ordered CaInI1.5Cl1.5 [Cm, No. 8] / WC (remark: doubtful) / hole effective mass (harmonic mean over directions): 0.909 m_e
InSnGaF6 [P3] / rVV10 / hole effective mass (harmonic mean over directions): 2.046 m_e / VRH shear modulus G: 10.92 GPa / isotropic Young's modulus in the Voigt–Reuss–Hill (VRH) scheme: 28.05 GPa / second-order elastic constant C11: 53.79 GPa / second-order elastic constant C12: 34.70 GPa
In2ZnAg2Se4S [Cm, No. 8] / LMBJ / hole effective mass (harmonic mean over directions): 0.741 m_e
PtSrO3 [P63mc, No. 186] / DFT (r2SCAN) / hole effective mass (harmonic mean over directions): 2.080 m_e
ThCs2Br5I [I4mm, No. 107] / DFT (r2SCAN) (remark: doubtful) / hole effective mass (harmonic mean over directions): 1.186 m_e
InScZnSSe3 [P1, No. 1] / WC (remark: doubtful) / hole effective mass (harmonic mean over directions): 0.899 m_e
Ga2MgTe4 [I-4, No. 82] / DFT (r2SCAN) / hole effective mass (harmonic mean over directions): 0.344 m_e / VRH shear modulus G: 16.83 GPa / isotropic Young's modulus in the Voigt–Reuss–Hill (VRH) scheme: 42.43 GPa / second-order elastic constant C11: 43.39 GPa / second-order elastic constant C12: 17.87 GPa / second-order elastic constant C13: 24.99 GPa
Hf2SnZrSe8 [P3m1] / DFT (LDA) / hole effective mass (harmonic mean over directions): 0.257 m_e